Calculated properties

Formula & System & Theory & Remark & Result \\
\hline
Ru(PF3)4 adsorbed on Ru(0001) precovered with 2.5 I per nm² & 1.59 nm² cell & optB88-vdW//rev-vdW-DF2 & the same calculation in rev-vdW-DF2 missed its lab check on clean surfaces; an adsorbed state may be short-lived; the layer has a lower arrangement that the search missed; the search may have missed a lower arrangement of the layer & formation energy relative to Ru(s), HF(g), PH$_3$(g) and H$_2$(g) -10.32 eV \\
N_O defect near the interface between amorphous Al$_2$O$_3$ and the amorphous InGaZnO$_4$ beneath it & 6.6 Å into the amorphous InGaZnO4 from interface 2, at a site bonded to 2 Ga + 1 In + 1 Zn, Fermi level at the VBM of amorphous InGaZnO4, against N2 molecules and O2 molecules & HISS & one site in one model; includes a wider rearrangement of the stack; not checked against measurements & formation energy (q = -1) 6.30 eV \\
adsorbed Si(CH$_3$)(OC(CH$_3$)(CHC(CH$_3$)(O))) species on the (111) facet of Pt & - & rev-vdW-DF2 & this method missed its lab check & formation energy (gas-phase reference states: CH$_4$, SiH$_4$, H$_2$O, H$_2$) 1.87 eV \\
atomic C adsorbed on Ir(111) precovered with 5.8 N per nm² & 1.03 nm² cell & RPBE//rev-vdW-DF2 & the same calculation in rev-vdW-DF2 missed its lab check on clean surfaces & E$_{form}$ using CH$_4$ gas and H$_2$ gas as references 2.81 eV; adsorption energy difference from the bare surface (positive if weaker) 1.08 eV \\
CHC(CH)O* on Al/Ru-terminated RuAl(110) & - & RPBE//rev-vdW-DF2 & the same calculation in rev-vdW-DF2 missed its lab check & ΔE$_f$ (vs. CH$_4$(g), H$_2$O(g), H$_2$(g)) 4.78 eV \\
In vacancy close to the interface between Al$_2$O$_3$ and the In-terminated InP(001) surface & 0.2 Å into the InP from interface 1, the upper cation-terminated (001) face of InP against Al2O3, at a site bonded to 3 O + 2 P, Fermi level at the VBM of InP, against tetragonal In & HISS & one site in one model; the defect moves or rebonds away from this site; includes a wider rearrangement of the stack; a hybrid's energy for a metal is a doubtful reference; not checked against measurements & formation energy (q = +2) 1.47 eV; formation energy (q = +1) 1.66 eV \\
interstitial H in amorphous In-Ga-Mg oxide (In:Ga:Mg = 1:1:1) & mean over sites, Fermi level at the conduction band minimum, against ½H2 & HISS & a learned potential made the glass; not checked against measurements; some of its traps are shallow in r2SCAN, and may ionise in a larger cell & defect formation energy, q = -1 0.10 eV \\
interstitial O near the interface of amorphous HfO2 on amorphous Al2O3 & 1.7 Å into the amorphous Al2O3 from interface 1, bonded to 2 Al + 1 Hf at charge +2, bonded to 3 Al at charge -2, Fermi level at the VBM of amorphous HfO2, against O2 molecules & HSE & one site in one model; not checked against measurements & formation energy (q = 0) 0.88 eV \\